DFT results

The O atom (of those within 4 Å) whose 1s level changes most at an O vacancy (charge 0) in amorphous InGaZnO4 was studied in r2SCAN with half a core hole (remark: such values missed their lab check; a learned potential made the glass; some sites may ionize in a larger cell; some sites include a lasting rearrangement of the glass), where its site-averaged oxygen K-edge X-ray absorption onset for the 6 atoms bound to 2 indium and 1 gallium (taken at 0.25 Mb after 1 eV broadening and calibration to the experimental peak of ZnO) equals 531.39 eV, its site-averaged O K-edge XANES onset energy (8 sites with 2 In, 1 Ga, and 1 Zn nearest neighbors, 0.25 Mb cross-section criterion, 1 eV broadening, energy scale aligned with the measured ZnO peak) equals 531.56 eV, its site-averaged oxygen K-edge X-ray absorption onset for the 3 atoms bound to 2 indium and 2 zinc (taken at 0.25 Mb after 1 eV broadening and calibration to the experimental peak of ZnO) equals 531.32 eV, its site-averaged oxygen K-edge X-ray absorption onset for the 3 atoms bound to 3 indium and 1 gallium (taken at 0.25 Mb after 1 eV broadening and calibration to the experimental peak of ZnO) equals 531.25 eV, its site-averaged oxygen K-edge X-ray absorption onset for the 4 atoms bound to 1 indium and 2 gallium (taken at 0.25 Mb after 1 eV broadening and calibration to the experimental peak of ZnO) equals 531.45 eV and its site-averaged O K-edge XANES onset energy (7 sites with 1 In, 1 Ga, and 1 Zn nearest neighbors, 0.25 Mb cross-section criterion, 1 eV broadening, energy scale aligned with the measured ZnO peak) equals 531.51 eV.